optB88-vdW run on NiPtTe2 (P-3m1), (10-10)-oriented surface, slab thickness = 7.2 Å finished: calculated VBM–CBM gap = 0.00 eV
r²SCAN run on KMgP (P4/nmm), neutral Mg vacancy, 24-atom cell (remark: doubtful: the moment doesn't fit the electron count, so bands are partly filled on this k-mesh) finished: total spin magnetic moment of the cell = 1.111 Bohr magnetons, maximum atom-resolved spin moment = 0.182 Bohr magnetons
GGA-PBEsol run on WS2, two-dimensional structure finished: CBM depth below vacuum = 3.76 eV
vdW-DF run on PbGeTi2O6 (I4mm) finished: V/N = 14.6 Å3/atom
GGA-PBEsol run on NbTaLi2O6 (R3) finished: crystallographic density D_x = 6.073 g cm⁻³, average nearest-neighbour interatomic distance = 1.931 Å, avg. distance from Ta to its 6 NNs = 1.993 Å, avg. distance from Nb to its 6 NNs = 1.992 Å
r²SCAN run on GeSe, neutral Se vacancy in a sheet, 36-atom cell, Se-rich (remark: doubtful: it includes the strain energy of another functional's geometry) finished: defect formation energy = 1.95 eV
GGA-PBEsol run on vaesite (NiS2) finished: E_f = -0.39 eV per atom; vs experimental value: formation enthalpy = -0.49 eV/atom (298 K)
DFT-LDA run on Ta3Nb2C5 (C2/m), neutral Ta-on-Nb antisite, 30-atom cell finished: average outward relaxation of the first-neighbor shell around the defect = -0.012 Å, greatest distance moved by any host atom = 0.013 Å
HSEsol run on ScCu2AlO4 (P-3m1), (11-20) surface, 7.5 Å film finished: VBM depth below vacuum = 4.95 eV
GGA-PBEsol run on AlInO3 (Cm) finished: calculated max. energy gap near E_F = 2.033 eV, calculated highest occupied to lowest unoccupied eigenvalue gap = 2.033 eV
GFN1-xTB (tight binding) run on B2NP (Cm), oxygen incorporated on the nitrogen sublattice (site 1 of 3), substitution level 1/8 finished: calculated max. energy gap near E_F = 1.334 eV, calculated highest occupied to lowest unoccupied eigenvalue gap = 0.000 eV
GGA-PBEsol run on Al2NiCo (P2/m), zinc incorporated on the nickel sublattice, substitution level 1/8 finished: density of electronic states g(E) within roughly 0.4 eV on either side of the Fermi level = 0.724 states/eV per atom, spin polarisation in the vicinity of the Fermi level = -22.65 %, total spin magnetic moment of the cell = 4.125 Bohr magnetons, maximum atom-resolved spin moment = 0.484 Bohr magnetons